* amorphous HfO2 with 6.7 OH/nm², reaction O-H* + Mo(NtBu)2(NMe2)2 → O-Mo(NtBu)(NHtBu)(NMe2)2* (Mo(NtBu)2(NMe2)2 = bis(tert-butylimido)bis(dimethylamido)molybdenum), 2.39 nm² of surface per supercell: optB88-vdW//r2SCAN+rVV10 (remark: r2SCAN+rVV10 missed its lab check on barriers; one patch of a glass that a learned potential made) activation barrier (from the adsorbed state) 0.36 eV, transition-state energy (relative to the separated reactants) -1.32 eV